Computed values

[r²SCAN] Sc3Pd2CuAl3 (space group P-62m): 11 component of the elastic stiffness tensor in Voigt notation = 186 GPa, 12 component of the elastic stiffness tensor in Voigt notation = 72.3 GPa, 13 component of the elastic stiffness tensor in Voigt notation = 96.1 GPa, 33 component of the elastic stiffness tensor in Voigt notation = 132 GPa, 44 component of the elastic stiffness tensor in Voigt notation = 73.2 GPa
[r²SCAN] CaCu4Al (space group Cmmm): 44 component of the elastic stiffness tensor in Voigt notation = 40.9 GPa, 55 component of the elastic stiffness tensor in Voigt notation = 54.3 GPa, 66 component of the elastic stiffness tensor in Voigt notation = 40.2 GPa
[r²SCAN] Heusler Ni2ZrIn (space group Fm-3m): 11 component of the elastic stiffness tensor in Voigt notation = 210 GPa, 12 component of the elastic stiffness tensor in Voigt notation = 126 GPa, 44 component of the elastic stiffness tensor in Voigt notation = 73.9 GPa
[r2SCAN+U] Pb3FeF9·H2O (space group P-1): 24 component of the elastic stiffness tensor in Voigt notation = 1.9 GPa, 25 component of the elastic stiffness tensor in Voigt notation = 2.1 GPa, 26 component of the elastic stiffness tensor in Voigt notation = 4.3 GPa, 34 component of the elastic stiffness tensor in Voigt notation = 0.3 GPa, 35 component of the elastic stiffness tensor in Voigt notation = 6.6 GPa, 36 component of the elastic stiffness tensor in Voigt notation = 0.0 GPa
[r2SCAN+rVV10] BaGeS3 (space group P2_1/c): 46 component of the elastic stiffness tensor in Voigt notation = -1.2 GPa
[r²SCAN] Y4PdS3 (space group Cmmm): 11 component of the elastic stiffness tensor in Voigt notation = 141 GPa, 12 component of the elastic stiffness tensor in Voigt notation = 45.7 GPa, 13 component of the elastic stiffness tensor in Voigt notation = 79.8 GPa, 22 component of the elastic stiffness tensor in Voigt notation = 170 GPa, 23 component of the elastic stiffness tensor in Voigt notation = 36.7 GPa, 33 component of the elastic stiffness tensor in Voigt notation = 150 GPa
[r²SCAN] ordered Ba0.5Sr0.5Pd (space group Amm2): 44 component of the elastic stiffness tensor in Voigt notation = 18.3 GPa, 55 component of the elastic stiffness tensor in Voigt notation = 23.4 GPa, 66 component of the elastic stiffness tensor in Voigt notation = 19.5 GPa
[r²SCAN] Cs4KLiGa2F12 (space group R-3m): 11 component of the elastic stiffness tensor in Voigt notation = 57.4 GPa, 12 component of the elastic stiffness tensor in Voigt notation = 24.3 GPa, 13 component of the elastic stiffness tensor in Voigt notation = 23.6 GPa, 33 component of the elastic stiffness tensor in Voigt notation = 66.4 GPa, 44 component of the elastic stiffness tensor in Voigt notation = 14.9 GPa, 14 component of the elastic stiffness tensor in Voigt notation = -1.0 GPa
[r²SCAN] Rh3In2Ga (space group Cmmm): 44 component of the elastic stiffness tensor in Voigt notation = 80.5 GPa, 55 component of the elastic stiffness tensor in Voigt notation = 83.7 GPa, 66 component of the elastic stiffness tensor in Voigt notation = 87.2 GPa
[r2SCAN+rVV10] Cs2SiAs2 (space group Ibam): 11 component of the elastic stiffness tensor in Voigt notation = 30.7 GPa, 12 component of the elastic stiffness tensor in Voigt notation = 12.2 GPa, 13 component of the elastic stiffness tensor in Voigt notation = 8.6 GPa, 22 component of the elastic stiffness tensor in Voigt notation = 38.5 GPa, 23 component of the elastic stiffness tensor in Voigt notation = 5.0 GPa, 33 component of the elastic stiffness tensor in Voigt notation = 76.9 GPa
[r²SCAN] Mg5Ga (space group Cmmm): 44 component of the elastic stiffness tensor in Voigt notation = 28.7 GPa, 55 component of the elastic stiffness tensor in Voigt notation = 27.8 GPa, 66 component of the elastic stiffness tensor in Voigt notation = 26.6 GPa
[r²SCAN] Y13Sc3 (space group Amm2): 11 component of the elastic stiffness tensor in Voigt notation = 83.7 GPa, 12 component of the elastic stiffness tensor in Voigt notation = 18.4 GPa, 13 component of the elastic stiffness tensor in Voigt notation = 31.3 GPa, 22 component of the elastic stiffness tensor in Voigt notation = 84.3 GPa, 23 component of the elastic stiffness tensor in Voigt notation = 17.5 GPa, 33 component of the elastic stiffness tensor in Voigt notation = 84.7 GPa
[r²SCAN] MoFePt4 (space group C2/m): 11 component of the elastic stiffness tensor in Voigt notation = 436 GPa, 12 component of the elastic stiffness tensor in Voigt notation = 199 GPa, 13 component of the elastic stiffness tensor in Voigt notation = 168 GPa, 22 component of the elastic stiffness tensor in Voigt notation = 404 GPa, 23 component of the elastic stiffness tensor in Voigt notation = 156 GPa, 33 component of the elastic stiffness tensor in Voigt notation = 460 GPa
[r²SCAN] LaRh3Sn2 (space group P6mm): 11 component of the elastic stiffness tensor in Voigt notation = 211 GPa, 12 component of the elastic stiffness tensor in Voigt notation = 77.5 GPa, 13 component of the elastic stiffness tensor in Voigt notation = 89.1 GPa, 33 component of the elastic stiffness tensor in Voigt notation = 226 GPa, 44 component of the elastic stiffness tensor in Voigt notation = 58.7 GPa
[r²SCAN] Nb2Ge (space group I4/mmm): 11 component of the elastic stiffness tensor in Voigt notation = 205 GPa, 12 component of the elastic stiffness tensor in Voigt notation = 182 GPa, 13 component of the elastic stiffness tensor in Voigt notation = 129 GPa, 33 component of the elastic stiffness tensor in Voigt notation = 338 GPa, 44 component of the elastic stiffness tensor in Voigt notation = 51.9 GPa, 66 component of the elastic stiffness tensor in Voigt notation = 158 GPa
[r2SCAN+rVV10] La2BiSe (space group R-3m): 11 component of the elastic stiffness tensor in Voigt notation = 107 GPa, 12 component of the elastic stiffness tensor in Voigt notation = 32.6 GPa, 13 component of the elastic stiffness tensor in Voigt notation = 49.9 GPa, 33 component of the elastic stiffness tensor in Voigt notation = 87.0 GPa, 44 component of the elastic stiffness tensor in Voigt notation = 53.5 GPa, 14 component of the elastic stiffness tensor in Voigt notation = 22.3 GPa